r2SCAN meta-GGA run on Al1 Mg1 Pd2 Sr2 (#72) finished: g(E_F) = 0.53 per eV per atom
r2SCAN meta-GGA run on Al2 Hf9 In1 (#123) finished: magnitude of the Al quadrupole coupling constant = 0.539 MHz, highest Al NQR frequency = 0.162 MHz
r2SCAN meta-GGA run on ZrFe4Ga (F-43m) finished: average Zr Bader charge = 1.44 e, average Fe Bader charge = -0.34 e, average Ga Bader charge = -0.09 e
r2SCAN meta-GGA run on YSc2P3 (P-3m1) finished: real part of the dielectric function at 633 nm = 8.2, absorptive part ε_2 of the complex permittivity for 633 nm light = 12
r2SCAN meta-GGA run on Hg1 O4 Pb1 Rb2 (#5) finished: electron effective mass at 4° from the normal to the ab plane = 0.42 m0, electron effective mass along b = 0.78 m0, conduction-band effective mass at 4° from the a axis = 0.85 m0
r2SCAN meta-GGA run on Al3 Mn2 Si1 (#227) finished: electric field gradient V_zz at Mn = -1.19 ×10²¹ V/m², asymmetry parameter of the electric field gradient at Mn = 0.28, magnitude of the Mn quadrupole coupling constant = 9.47 MHz, highest Mn NQR frequency = 2.80 MHz, electric field gradient V_zz at Al = -2.74 ×10²¹ V/m², asymmetry parameter of the electric field gradient at Al = 0.39
r2SCAN meta-GGA run on B2 Ca1 S4 (#60) finished: volume per atom = 20.5 Å³ per atom
r2SCAN meta-GGA run on Al1 Au1 Pd1 Zn1 (#216) finished: lightness in the CIE L*a*b* color space = 80, a* coordinate in CIELAB color space = 36, CIELAB b* = 19, CIELAB chroma C* = 41
HSE06 hybrid DFT run on Cu3 O16 P4 Sr3 (#14) finished: calculated band gap = 3.80 eV
r2SCAN meta-GGA run on Cr3Si-type Mo3Si finished: g(E_F) = 0.44 per eV per atom
r2SCAN meta-GGA run on Cd1 F8 Li2 Pb1 (#65) finished: electric field gradient V_zz at Li = -0.027 ×10²¹ V/m², asymmetry parameter of the electric field gradient at Li = 0.10, magnitude of the Li quadrupole coupling constant = 0.026 MHz, highest Li NQR frequency = 0.013 MHz, electric field gradient V_zz at Pb = 21.3 ×10²¹ V/m², asymmetry parameter of the electric field gradient at Pb = 0.89
r²SCAN+rVV10 run on As1 In2 (#164) finished: heat of formation = -0.17 eV per atom
r²SCAN+rVV10 run on C5H5NS (#14) finished: average C Bader charge = 0.14 e, average H Bader charge = 0.18 e, average N Bader charge = -1.38 e, average S Bader charge = -0.21 e
r²SCAN shifted to the HSE06 gap run on Ba2 O5 U1 (#15) finished: direct optical absorption onset E_onset at 1 μm⁻¹ = 4.39 eV, calculated absorption onset energy minus bandgap = 0.30 eV, direct optical absorption onset E_onset at 10 μm⁻¹ = 5.01 eV, coefficient of direct absorption for 589 nm light = 0.00 per μm, limiting efficiency of a 0.5-micrometre-thick solar cell based on the direct absorption spectrum = 0.0 %
r²SCAN+U run on Cs2RbPuCl6 (P21/c) finished: ΔE_hull = 8 meV per atom, density ρ = 3.54 g/cm³
r2SCAN meta-GGA run on Ag2Zn2Mo3O12 (P1) finished: electron effective mass = 4.60 m0
r2SCAN meta-GGA run on B3 Mo1 Ni1 W2 (#63) finished: W 5d orbital occupancy per atom = 4.9, occupied W 5d band centre relative to E_F = -4.00 eV, Mo 4d orbital occupancy per atom = 5.2, occupied Mo 4d band centre relative to E_F = -4.01 eV, Ni 3d orbital occupancy per atom = 8.7, occupied Ni 3d band centre relative to E_F = -3.15 eV
r²SCAN+rVV10 run on Bi1 La4 O1 Sn1 (#63) finished: tin site moment = -0.05 μ_B, bismuth site moment = -0.03 μ_B, oxygen site moment = 0.03 μ_B
r²SCAN+U run on Cd1 F8 Li1 W1 (#82) finished: hole effective mass in the ab plane = 6.2 m0
r²SCAN+rVV10 run on Na2SnGeBr6 (R3) finished: electron effective mass = 0.89 m0
r²SCAN+rVV10 run on bixbyite-type Yb2S3 finished: DOS at E_F with SOC = 0.44 per eV per atom
r²SCAN+rVV10 run on C22H24O16Pr2 (#2) finished: conduction-band effective mass at 2° from the a axis = 4.9 m0, electron effective mass at 5° from the normal to the ab plane = 34 m0
r2SCAN meta-GGA run on Ti4GeAsN2 (P-6m2) (remark: metallic, and in good metals electrons carry most of the heat) finished: Pugh's ductility index (B/G) = 1.75, longitudinal elastic wave velocity (v_l) = 7.35 km s⁻¹, transverse elastic wave velocity v_t = 4.19 km s⁻¹, average sound velocity = 4.65 km s⁻¹, Θ_D = 592 K, amorphous limit of the lattice thermal conductivity = 1.6 W/m-K
r2SCAN meta-GGA run on Ba3 K1 O6 Rh1 (#167) finished: calculated minimum direct band gap = 0.16 eV
HSE06 hybrid DFT run on Mn2 O16 P5 (#13) finished: calculated band gap = 0.29 eV
HSE06 hybrid DFT run on As2 Na2 O1 Ti2 (#139) finished: maximum magnitude of the atomic-sphere moment μ(Ti) = 0.55 μ_B
r2SCAN meta-GGA run on Al1 C2 Nb4 S1 (#187) finished: volume per atom = 14.2 Å³ per atom
r²SCAN+U run on NiTa2O6 (P42/mnm) finished: incompressibility = 210 GPa
r2SCAN meta-GGA run on Ba1 F4 Mg1 (#36) finished: Ba 5p orbital occupancy per atom = 5.9, normalized first moment of the occupied Ba 5p projected density of states about the VBM = -8.16 eV, F 2p orbital occupancy per atom = 5.8, normalized first moment of the occupied F 2p projected density of states about the VBM = -1.03 eV
r2SCAN meta-GGA run on Ba1 Hf15 O31 (#1) finished: energy separation between the two highest valence bands = 0.03 eV
r2SCAN meta-GGA run on Ag2 Sn1 Y2 (#127) finished: plasma frequency ω_p = 3.85 eV, root-mean-square Fermi velocity = 5.32 ×10⁵ m/s, figure of merit ρ_0λ = 19.5 ×10⁻¹⁶ Ω m², lowest free-carrier plasma energy = 2.64 eV, largest intraband plasma frequency = 5.52 eV, product of bulk resistivity and mean free path (ρ_0λ) along the optimal axis = 9.91 ×10⁻¹⁶ Ω m²
r²SCAN+rVV10 run on C16H20MnN6O8 (#2) finished: slope of E_g versus pressure = -96.6 meV/GPa, calculated bandgap volume deformation potential α_V = 2.12 eV, calculated change in the smallest direct energy gap per unit volumetric strain = 2.13 eV, log-log slope of magnetic moment versus volume = 0.00, B = 22.0 GPa